r²SCAN predicts that diffusion of the O interstitial or interstitialcy along the Σ5 (210)[001] symmetric tilt grain boundary in rock-salt TiN (remark: not checked against measurements) has a defect segregation energy with respect to bulk TiN (negative = bound) of -5.42 eV.